Task: estimate the HSE06 at r2SCAN's lattice result for the B–Al complex (B_Mg–Al_Mg) in rock salt MgO (q = +1, point group Cs).
Answer: mean separation of the defect's boron atom from 3 neighbouring oxygen atoms 1.533 Å and mean separation of the defect's aluminum atom from 4 neighbouring oxygen atoms 1.941 Å